Q: What does optB88-vdW//rev-vdW-DF2 give for the reaction CuI* → Cu* + I* on Al-terminated θ-CuAl2(001) precovered with 6.8 CH3 per nm² (1.46 nm² cell) (remark: this method puts whole depositions too far uphill; the surface itself rearranges; the layer rearranges into a higher form than its reference, and a lower one may exist; an adsorbed atom has sunk below the surface)?
A: The reaction energy relative to isolated adsorbed species, without coadsorbate interactions is -0.01 eV.